crystal & symmetry & case & theory & remark & theoretical E$_{gap}$ [eV] & measured \\
\hline
ordered Cd$_{0.75}$Zn$_{0.25}$Se & P$\bar{4}$3m, no. 215 & cell parameters taken from Cd$_{3}$ZnS$_{4}$ & HSE06 & - & 2.1 & - \\
Pd$_{6}$HfGe$_{4}$ & P$\bar{6}$m2, no. 187 & cell parameters taken from Ni$_{6}$HfGe$_{4}$ & HSE06 & - & 0.0 & - \\
Sr2TeSe & P4/mmm & - & GW (G₀W₀@HSE06) & - & 2.1 & - \\
Ag$_{3}$Cd$_{2}$SbO$_{6}$ & C2/m, no. 12 & - & HSE06 & - & 1.5 & - \\
CaTeO$_{3}$ & P2$_{1}$/c, no. 14 & - & r2SCAN & - & 3.8 & - \\
CrFe$_{5}$Zn$_{2}$ & I4/mmm, no. 139 & - & PBEsol & doubtful & 0.0 & - \\
ordered Mg$_{0.4}$Zn$_{0.6}$O & Imm2, no. 44 & ε$_{biax}$ = -1.5% in the (001) plane & PBEsol & - & 1.5 & Mg0.4Zn0.6O (alloy, wurtzite, P63mc): optical gap = 4.35 eV (film, 298 K, approximate, excitonic absorption edge, barrier layers, optical transmittance) \\
Cd2SnHg3Te6 & Cm & at 4 GPa & WC & - & 0.0 & - \\
CoPd$_{2}$PtTe$_{6}$ & R$\bar{3}$, no. 148 & under 0.5 GPa & HSE12s & - & 0.0 & - \\
RuAuP & F$\bar{4}$3m, no. 216 & - & PBEsol+DMFT & - & 0.0 & - \\
CrP & Cmcm, no. 63 & - & r2SCAN & - & 0.0 & - \\
Mg$_{3}$LaHf$_{2}$ & P4/mmm, no. 123 & - & PBEsol & - & 0.0 & - \\